We ran HSE06 hybrid DFT on a Si atom occupying a Hf lattice site paired with an In atom occupying a Hf lattice site in m-hafnia (charge 0, spin 1/2, about C1 symmetry, nucleus: Si with 5 O at 1.67 to 1.84 Å, part of the defect, 1.73 Å from the atom with the most spin) (remark: a lower, rearranged state exists) and found that its Voronoi spin population of the atom is -0.004 electrons, its integrated s spin density inside the atomic PAW sphere is -0.002 electrons, its p-orbital spin population in the atom's PAW sphere is -0.004 electrons and its d-orbital spin population in the atom's PAW sphere is 0.001 electrons.
We ran HSE06 hybrid DFT on F on C's site next to P on C's site in 4H-SiC (space group P63mc) (4H polytype, charge +1, spin 1/2, on the quasi-cubic site of C and the quasi-cubic site of C, about C1 symmetry, nucleus: Si with 2 C at 1.86 to 1.89 Å, 1 P at 2.24 Å and 1 Si at 2.48 Å, 3.19 Å from the atom with the most spin) and found that its Voronoi spin population of the atom is 0.074 electrons, its integrated s spin density inside the atomic PAW sphere is 0.001 electrons, its p-orbital spin population in the atom's PAW sphere is 0.008 electrons and its d-orbital spin population in the atom's PAW sphere is 0.015 electrons.